Calculated properties

TiNbMoAl (P4mm) / GGA-PBEsol / formation energy from the elements: -0.28 eV atom⁻¹